Within HSE06 on r2SCAN geometries, an In atom (bonded to 5 O at 2.07 to 2.17 Å) in amorphous In-Ga-Zn oxide (In:Ga:Zn = 4:1:1) (defect-free, quenched sample 4) (remark: such values missed their lab check, which had only other elements; a learned potential made the glass) is found to have a QCC C_Q for In-115 of -213 MHz.
Within HSE06 on r2SCAN geometries, an In atom (bonded to 5 O; 3.90 Å from the defect) at an O vacancy holding one H (charge +1; as H on metal; the missing O was bonded to 1 In, 1 Ga and 2 Zn; nearest metals Ga at 1.7 Å, Zn at 2.1 Å, In at 2.5 Å, Zn at 2.8 Å and Zn at 3.5 Å) in amorphous In-Ga-Zn oxide (In:Ga:Zn = 4:2:3) (remark: such values missed their lab check, which had only other elements; a learned potential made the glass) is found to have a QCC C_Q for In-115 of 247 MHz.